Simulation summary

According to DFT (PBEsol), CuHg2AlSe4 (I-4) has an elastic constant C44 of 28.41 GPa, a Poisson's ratio (Hill average) of 0.351, a longitudinal speed of sound in a polycrystal of 3.607 km/s, a transverse speed of sound in a polycrystal of 1.728 km/s and an elastic Debye temperature of 198.5 K. According to vdW-DF2, the ordered Mg0.5Cd0.25Zn0.25O (100) surface (I-42m) (slab thickness = 9.4 Å) (remark: doubtful: the gap is so narrow that the bands may be crossed or inverted) has a computed smallest direct gap of 0.163 eV. At the DFT (r2SCAN) level, an In dopant on a Pd site (4-fold site) in Y2Pd3RhGe4 (C222) (1/9 substitution) shows a lattice constant a of 5.800 Å, a lattice constant b of 5.838 Å, a lattice constant c of 10.81 Å, a mean distance from the doped site to its 4 nearest neighbours of 2.651 Å and a change in volume per atom of 1.644 %. At the DFT (r2SCAN) level, a neutral missing Rb atom (12-fold site) in Rb3CoH6 (Fm-3m) (40-atom simulation cell, with respect to the elemental phases) (remark: doubtful: it includes the strain energy of another functional's geometry) shows a formation energy of 2.20 eV.